First-principles data

Formula, Space group, Method, Optical absorption edge at 1 μm⁻¹ (direct transitions only) [eV], Calculated offset of the absorption onset above the band gap [eV], Optical absorption edge at 10 μm⁻¹ (direct transitions only) [eV], Direct absorption coefficient at 589 nm [per μm], "Ideal solar cell efficiency η (thickness L = 0.5 μm, direct absorption) [%]"
rhombohedral KLi2LaCl6, "R3, No. 146", r²SCAN+rVV10 shifted to the HSE06 gap, 6.41, 0.05, 6.49, 0.00, 0.0
monoclinic BiMnO(PO4), "P2_1/c, No. 14", r²SCAN+U shifted to the HSE06 gap, 4.28, 0.15, 5.63, 0.00, 0.0
trigonal LaCu(SO4)2, "P-3m1, No. 164", r²SCAN shifted to the HSE06 gap, 4.02, 0.03, 4.69, 0.00, 0.0
orthorhombic H2SeO4, "P2_12_12_1, No. 19", r²SCAN+rVV10 shifted to the HSE06 gap, 6.27, 0.54, 6.68, 0.00, 0.0